Computed values

| Crystal | Space group | Case | Functional | Remark | Result |
|---|---|---|---|---|---|
| N2 on Si0.5Ge0.5(100)-(2×1):H, one H on every dimer atom | - | undissociated, 0.82 molecules/nm² | ωB97M-V//r2SCAN+rVV10 | not checked against measurements; one random arrangement of the alloy | E_slab+ads − E_slab − E_ads,free -0.15 eV |
| monoclinic ZrO2, space group P21/c, doped with magnesium (9.38% of cation sites) and containing 4.69% compensating oxygen vacancies | - | zero stress, one Zr29Mg3O61 special quasirandom structure (SQS) | DFT-LDA | - | direction-averaged clamped-strain static permittivity 18.2; lowest eigenvalue of the clamped static dielectric tensor 16.1; intermediate principal low-frequency dielectric constant at constant strain, ionic plus electronic 18.4; maximum principal value of the clamped static dielectric tensor (constant strain) 20.2 |
| Ru adatom on Ir(100) | - | - | DFT (PBEsol) | the same calculation in r2SCAN+rVV10 missed its lab check on metal adatoms | adsorption energy relative to the free atom (negative = bound) -6.823 eV |
| amorphous Si4O5N2 network | - | reaction Si-O + HF → Si-F + H-O of one molecule with one Si-O bond, one bond chosen for a low TS, 1.64 Å long, coordination 3 O + 1 N at the attacked Si and 2 Si at the leaving O, angle at that O 125° | transition-state theory on r2SCAN+rVV10 | not checked against measurements; a learned potential made the glass; the attacked bond doesn't fully break; no tunnelling or back reaction | common logarithm of the preexponential factor A in s⁻¹ (T = 900 °C, zero-point contribution included) 13.4 |
| Al in place of Zr paired with a vacancy of O at the 180° domain wall on (100) in polar orthorhombic (Pca21) ZrO2 | - | with the tetragonal pattern reversed and the polar layers in register, charge +1, defect at (0, 0, 0) and (-0.25, -0.25, 0.25) of the non-polar parent's cell, 3-fold O site, one defect per 51 Å² of wall | PBEsol on r2SCAN+rVV10 geometries | not checked against measurements; uncorrected for its images' field, which can attract the wall | absolute value of the defect energy difference between the two domains 0.009 eV |
| SiO2 film on the Si(001) substrate in model 3 | - | Si dangling bond (backed by three Si) (charge 0; spin moment 1 μB; 0.9 Å into the Si from the interface; nearest its centre are Si at 0.0 Å, Si at 2.3 Å and Si at 2.4 Å) in a stack | PBEsol on HSE06 geometries | atoms' shifts narrowly missed their lab check; one small model of the interface | initial-state Si 2p binding energy shift due to the defect, for a single atom 0.0 Å from the defect centre 0.26 eV; initial-state Si 2p binding energy shift due to the defect, for a single atom 2.3 Å from the defect centre 0.05 eV; change in Si 2p binding energy on introducing the defect (initial-state model, single atom, lower in value of 2 kinds of site 2.4 Å from the defect centre) 0.01 eV; change in Si 2p binding energy on introducing the defect (initial-state model, single atom, higher in value of 2 kinds of site 2.4 Å from the defect centre) 0.08 eV; initial-state O 1s binding energy shift due to the defect, for a single atom 3.3 Å from the defect centre 0.01 eV; initial-state O 1s binding energy shift due to the defect, for a single atom 3.4 Å from the defect centre 0.01 eV |
| wurtzite-type AlN with boron substituted on 4.17% of the cation sites | - | (0001) thin film, -3% epitaxial strain, one Al46B2N48 SQS supercell, lowest unconstrained path found for ferroelectric switching of 48 f.u. | r2SCAN+rVV10 | - | V/N_cation at the transition state 19.84 Å^3; c/a (TS) 1.714; calculated energy band gap (at the transition state) 4.8 eV |
| β-trisilicon tetranitride | - | point defect In_Si, q = -1, defect density 1×10²⁰ cm⁻³, without phonon-carrier scattering, orientational average | HSE06 (partly with r2SCAN force constants) + T-matrix and Boltzmann transport | the same calculation in r2SCAN missed its lab check on dopants that give free carriers; the defect's scattering is probably a little low; may not be converged in the phonon mesh; this method makes the pure crystal's conductivity far too high | κ_lat at 300 K with boundary scattering (L = 20 nm) 16.5 W/m·K; κ_lat at 300 K with boundary scattering (L = 100 nm) 28.2 W/m·K; κ_lat at 300 K with boundary scattering (L = 1000 nm) 41.0 W/m·K |
| reaction CN* → C* + N* on Ru/Si-terminated CsCl-type RuSi(110) | - | - | rev-vdW-DF2 | this method missed its lab check | transition-state energy relative to the adsorbed reactant 2.17 eV |
| cubic PtAl | #198 | free-standing (100) nanofilm (thickness 1.46 nm), 12 atomic planes, Al/Pt-terminated top and bottom, each cut 0.92 Å above the next Al/Pt plane, 300 K, J ∥ lower-σ in-plane <100> axis | DFT (r2SCAN) | not checked against measurements | ballistic electrical conductance per unit width with a rigid -0.2 eV shift of the Fermi level 4.61 G₀/nm; ballistic electrical conductance per unit width with a rigid -0.1 eV shift of the Fermi level 5.03 G₀/nm; ballistic electrical conductance per unit width with a rigid +0.1 eV shift of the Fermi level 4.90 G₀/nm; ballistic electrical conductance per unit width with a rigid +0.2 eV shift of the Fermi level 5.86 G₀/nm |
| ligand-transfer intermediate in the gas-phase reaction RhCl(CO)2 + Al(C2H5)3 → Rh(C2H5)(CO)2 + Al(C2H5)2Cl | - | spin multiplicity 1, containing both the breaking and the forming bonds | PBE0-D3(BJ)//ωB97X-D3(BJ) | not checked against measurements | enthalpy at 298 K with respect to the infinitely separated reactants -179.8 kJ/mol |
| bare W(110) | - | reaction RuCp2 → C10H9Ru* + H* (by C-H scission; RuCp2 = bis(cyclopentadienyl)ruthenium), 1.13 nm² cell, gas at 10 Pa | transition-state theory on rev-vdW-DF2//r2SCAN+rVV10 | this method missed its lab check on sticking probabilities; crowded by its periodic images; with estimated vibrations | log10 of the rate constant of the reverse reaction in s⁻¹ at 250 °C 4.1; log10 of the reactive uptake coefficient at 250 °C 0.0 |
| ligand-transfer intermediate in the gas-phase reaction Ni(CH2CHCH2)2 + AlCl3 → Ni(CH2CHCH2)Cl + Al(CH2CHCH2)Cl2 | - | spin multiplicity 1, containing both the breaking and the forming bonds | ωB97X-D3(BJ) | - | distance between the Al and C atoms that become bonded in the reaction 1.98 angstrom; Mayer bond index of the Al-C bond that the reaction creates 0.94 |
| iPrOH adsorbed on bare amorphous InGaZnO4 | - | undissociated, 0.86 molecules/nm² | r2SCAN+rVV10 | one small patch, and a learned potential made the glass | net charge of the adsorbed species by Bader partitioning 0.05 e; vacuum-level change caused by the adsorbate -0.84 eV |
| HfSiO4 | I41/amd | P on Si's site, net spin 1 μB at charge -4 and 0 μB at charge -5 | HISS | it has rearranged away from the named sites; one charge is never the lowest (negative U); an unsure charge correction; one vibration describes it poorly; such barriers missed their lab check, and real ones can be far lower | classical electron capture barrier at charge -4 from the configuration coordinate diagram 0.57 eV; E_b (Marcus), electron capture, q = -4 0.16 eV |
| 4H-carborundum | #186 | point defect C_i, 4H polytype, charge -1, spin 1/2, about Cs symmetry, nucleus: C with 4 Si at 1.85 to 1.89 Å, 2.8 Å from the atom with the most spin, mean of 2 alike | r2SCAN on HSE06 geometries | in a test radical the isotropic part was over 25% off the all-electron value | isotropic ¹³C hyperfine coupling constant 16.5 MHz; ¹³C anisotropic hyperfine parameter b (A∥ = a + 2b) 2.03 MHz |
| the fourth intermediate in the aqueous cleavage of the Si-O bond of Si(OH)F2-OSiH3 (a cluster model of SiO2) by H2F3⁻ | - | 3 further explicit waters, etchant at 1 mol/L, associative path; at this point: adduct | ωB97M-V/SMD//B3LYP-D4 | - | Wiberg index of the scissile Si–O bond to the leaving group 0.43; IAO net charge q(Si) of the central atom 1.99 e; IAO atomic charge on the departing O atom -0.88 e |
| perovskite modification of SrZrO3 | - | P-1 phase, (110) film, biaxial strain of 0% | DFT-LDA | not checked against measurements | energy cost of straining the stress-free cell 1.0 meV per formula unit; ½(σ_11 + σ_22) in the film plane (positive when tensile) -0.1 GPa |
| ferroelectric orthorhombic hafnium(IV) oxide | - | N_O–H_i, lowest-energy structure taken separately for each charge | DD-r2SCAN | not checked against measurements | (2+/0) transition level above the valence band 1.82 eV; shift per unit pressure of the (+2/0) defect level measured from the valence band edge, E_T − E_V -12 meV/GPa; pressure derivative of the (+2/0) level depth below the conduction-band minimum 24 meV/GPa |
| perovskite-type BaTiO3 in which zirconium replaces 4 of the titanium atoms in 8 formula units | - | a single unstressed quasirandom cell of Cc symmetry, pseudocubic lattice parameters a ≤ b ≤ c | r2SCAN+rVV10 | not checked against measurements | cell parameter a 4.103 angstrom; unit cell parameter b 4.108 angstrom; unit cell parameter c 4.108 angstrom; volume per formula unit 69.22 Å^3; mean interoctahedral B–X–B bond angle 175.4 deg; largest absolute difference between a cell angle and 90° 0.1 deg |
| an O vacancy near the interface of amorphous HfO2 on amorphous In3GaZn2O8 | - | 5.5 Å into the amorphous In3GaZn2O8 from interface 2, at a site bonded to 1 Ga + 1 In + 1 Zn | hybrid DFT (HSE06) | one site in one model | net spin magnetic moment in charge state +2 0.00 μ_B; shortest Ga–In separation across the vacancy, charge state +2 3.40 angstrom |
| isolated system of one neutral silicon atom and one neutral chromium atom | - | lowest state found, referenced to the free atoms | scalar-relativistic LDA | not checked against measurements | interaction energy at a separation of 1.6 Å 1.517 eV; interaction energy at a separation of 1.8 Å -1.156 eV; interaction energy at a separation of 2 Å -2.056 eV |
| bixbyite In2O3 | Ia-3 | Mg on In's site next to a vacancy of O, in its lowest form at each charge | HSEsol | not checked against measurements | lowest principal value of the defect elastic dipole, q = +1, Fermi energy at the valence-band maximum (expansion positive) -4.6 eV; median eigenvalue of P_ij for q = +1 and E_F = E_v (positive = lattice expansion) -1.3 eV; maximum eigenvalue of the elastic dipole tensor P_ij for q = +1 and E_F = E_VBM (positive = expansive) 0.0 eV |
| gas-phase reaction CoCp2 + Si(NH2)4 → Co(NHSi(NH2)3)Cp + CpH | - | second reactant: a molecular model of an amino group; surface modeled: silicon nitride | transition-state theory with Eckart tunneling on PBE0-D3(BJ)//ωB97X-D3(BJ) | not checked against measurements; another of the model's groups binds in the highest saddle, which may lie too low; needs a change of spin, so may be far slower | log₁₀ k_∞(100 °C) on the quartet PES (k_∞ in cm³ molecule⁻¹ s⁻¹) -24.1; log₁₀ k_∞(200 °C) on the quartet PES (k_∞ in cm³ molecule⁻¹ s⁻¹) -22.0; log₁₀ k_∞(300 °C) on the quartet PES (k_∞ in cm³ molecule⁻¹ s⁻¹) -20.6; log₁₀ k_∞(400 °C) on the quartet PES (k_∞ in cm³ molecule⁻¹ s⁻¹) -19.6 |
| the aqueous equilibrium [Al(H2O)6]³⁺ ⇌ [Al(OH)(H2O)5]²⁺ + H⁺ | - | - | DLPNO-CCSD(T)/CBS//B3LYP-D4 plus ωB97M-V/SMD solvation with no outer waters and a literature proton hydration energy | the same calculation in ωB97M-V/SMD missed its lab check; the method's mean absolute error on like measurements is 4.4 log units | acid dissociation constant (pKa) at 25 °C -0.8 |
| the gas-phase ion-pair formation e⁻ + MoF5(SMe) → MoF5⁻ + SMe⁺ + e⁻ | - | - | B2GP-PLYP-D3(BJ)//ωB97X-D3(BJ) | not checked against measurements | thermochemical threshold at 0 K 7.50 eV |
| isolated system of one neutral carbon atom and one neutral krypton atom | - | lowest state found, referenced to the free atoms | scalar-relativistic r2SCAN | not checked against measurements | interaction energy at a separation of 0.125 Å 10187.1 eV; interaction energy at a separation of 0.15 Å 7341.8 eV; interaction energy at a separation of 0.2 Å 4224.9 eV; interaction energy at a separation of 0.25 Å 2711.9 eV; interaction energy at a separation of 0.3 Å 1859.0 eV; interaction energy at a separation of 0.35 Å 1288.4 eV |
| amorphous In-Ga-Zn oxide (In:Ga:Zn = 3:1:2) | - | In atom (bonded to 5 O; 3.66 Å from the defect) at an O vacancy holding one H (charge -1; as H on metal; the missing O was bonded to 2 In and 1 Ga; nearest metals In at 2.0 Å, In at 2.3 Å, Ga at 2.4 Å, Ga at 3.0 Å and Zn at 3.5 Å) | HSE06 on r2SCAN geometries | such values missed their lab check, which had only other elements; a learned potential made the glass; metals trap two of the electrons, and in HSE06 such forms are almost never as stable as charge +1 | ¹¹⁵In C_Q -368 MHz |
| SiMe3(OH) adsorbed on bare cubic TaN(100), distorted | - | undissociated, 0.65 molecules/nm² | r2SCAN+rVV10 | the thin slab distorts; the surface is metastable, as it has a lower form; at best metastable, as a reacted form is lower in r2SCAN+rVV10 | surface distortion energy 0.10 eV; adsorbate preparation energy 0.10 eV; adsorbate-surface interaction energy E_int at the adsorbed geometry -1.66 eV; nonlocal dispersion component of E_ads -0.46 eV |
| a-InGaZnO (In:Ga:Zn = 4:2:3) | - | O atom (bonded to 2 In, 1 Ga and 1 Zn; to 2 In and 1 Zn without the defect; 3.06 Å from the defect) at an O vacancy holding two H (charge +2; as one H on metal and a hydroxyl; the missing O was bonded to 4 In; nearest metals In at 2.1 Å, In at 2.3 Å, In at 2.6 Å, In at 2.6 Å and In at 3.3 Å) | DFT (r2SCAN) | not checked against measurements; a learned potential made the glass; without the cell's charged background, about 0.2 eV higher per unit of positive charge; with the core hole its sign may differ | O 1s XPS binding energy shift (initial-state approximation) referenced to the mean of all O sites in the defect-free film -0.12 eV; O 1s binding energy shift in the initial-state approximation, relative to the same atom without the defect 0.38 eV |
| GaN (gallium mononitride) | - | P_N–N_i, charge +1, atom: P with 2 N at 1.74 to 1.78 Å and 4 Ga at 2.11 to 2.67 Å, part of the defect | r2SCAN ΔSCF | such values missed their lab check, which had only other elements | P 2p BE shift referenced to the phosphorus-on-gallium defect with charge +2 -4.01 eV; initial-state term of ΔE_B(P 2p) (reference: P on the Ga site, defect charge +2) -3.69 eV; final-state screening term in ΔE_B(P 2p) relative to P_Ga(q = +2) -0.32 eV |
| V_O near the Al2O3/Al0.25Ga0.75N(0001) interface | - | a-Al2O3/Al0.25Ga0.75N(000-1) N-face, interface 2, 3.2 Å into the a-Al2O3, site bonded to 3 Al, E_F = E_VBM(Al0.25Ga0.75N), O2 molecule reference | DFT (r2SCAN) | one site in one model; not checked against measurements | formation energy of the defect with charge q = +1 3.88 eV; formation energy of the defect with charge q = 0 6.77 eV |